| crystal | symmetry | theory | result |
|---|---|---|---|
| CaAu3Ge (calcium gold germanide) | No. 107 | r²SCAN | colour CIELAB (L*) 83; colour CIELAB (a*) -4; colour CIELAB (b*) 1; colour CIELAB (C*) 5 |
| C3H8BrNPd | No. 14 | r2SCAN+rVV10 | electron mass (at 2° from [10−1]) 0.55 m_e; electron mass (along b) 2.8 m_e; electron mass (at 20° from the normal to the bc plane) 14 m_e |